DFT results

Crystal  Symmetry  System  Functional  Remark  Substitution energy [eV]
Ba2GeBi2  C2/m  Sr substituting for Ba (10-fold site), 1 in 12  hybrid DFT (HSE06)  -  0.4
CdGa5Al5O16  Cm  Sn substituting for Ga (site 3 of 4), 1 in 5  MACE-MPA-0 (machine-learned potential)  -  1.9
CeMnNi4  F-43m  Ba substituting for Ce, 1 in 4  DFT (r2SCAN)  doubtful: it includes the strain energy of another functional's geometry  3.1
LiNbO2  P63/mmc  Pb substituting for Nb, 1 in 8  DFT (PBEsol)  -  7.5
Sc4CSn2  I4/mmm  Si substituting for C, 1 in 5  DFT (PBEsol)  -  2.3
ZrTi2Pt9  P4/mmm  Hf substituting for Ti, 1 in 4  DFT (PBEsol)  -  -0.8
CaGe2O5  Pbam  Te substituting for Ge (6-fold site), 1 in 8  SevenNet-l3i5 (machine-learned potential)  -  3.3
tetragonal MgBeSi2As4  I-4, #82  In_Si (site 2 of 2), site fraction 1/10  hybrid DFT (HSE06)  doubtful: it includes the strain energy of another functional's geometry  0.6
cubic LaScAl4  F-43m, #216  Zr_Sc, site fraction 1/4  DFT (PBEsol)  -  0.0
monoclinic Ca2ScBiO6  P2_1/c, #14  Sn_Bi, site fraction 1/4  r2SCAN+D3(BJ)  -  -0.7
Au2Cu  I4/mmm  Pd substituting for Au, 1 in 18  hybrid DFT (HSE06)  -  -0.6
orthorhombic MgMnHfSe4  Imma, #74  Ag_Mn, site fraction 1/4  DFT (PBEsol)  -  0.6
hexagonal InGaS3  P6_1, #169  P_S (site 2 of 3), site fraction 1/18  PET-OMat-S (machine-learned potential)  -  2.0
triclinic Y8ZnAl2  P-1, #2  La_Y (next to 2 Al, 10 Y and 1 Zn), site fraction 1/24  r2SCAN+SOC  doubtful: it includes the strain energy of another functional's geometry  0.1
monoclinic ordered Mg0.375Cd0.25Zn0.375O  Cm, #8  Cl_O (site 4 of 8), site fraction 1/16  hybrid DFT (HSE06)  doubtful: it includes the strain energy of another functional's geometry  3.0
A15 Cr3Ir  -  Al_Ir, site fraction 1/8  PET-OMat-S (machine-learned potential)  -  0.1
rhombohedral ordered In0.5Ga0.5As  R-3m, #166  B_Ga, site fraction 1/7  hybrid DFT (HSE06)  doubtful: it includes the strain energy of another functional's geometry  0.5
MgPtCu4  F-43m  Ag substituting for Mg, 1 in 4  DFT (PBEsol)  -  1.2
monoclinic NiWO4  P2/c, #13  Fe_Ni, site fraction 1/4  DFT (PBEsol)  doubtful  -0.7
triclinic MgSc3N  P1, #1  As_N (site 2 of 2), site fraction 1/6  optB88-vdW  doubtful: it includes the strain energy of another functional's geometry  3.2
epsilon-InSe  P-6m2  Sr substituting for In (site 2 of 2), 1 in 16  r2SCAN+D3(BJ)  -  -0.5
triclinic BiSb2GaTe6  P1, #1  Se_Te (site 2 of 6), site fraction 1/18  DFT-LDA  doubtful: the cells may differ in a second way, such as a distortion that only some of them made, so their differences needn't come from the stated change  -0.3
orthorhombic Zn3Se2Te  Imm2, #44  Sb_Se, site fraction 1/10  DFT-LDA  doubtful: it includes the strain energy of another functional's geometry  2.2
tetragonal Mg3La4Y  P4/mmm, #123  Lu_Y, site fraction 1/4  r2SCAN+D3(BJ)-ATM  -  0.1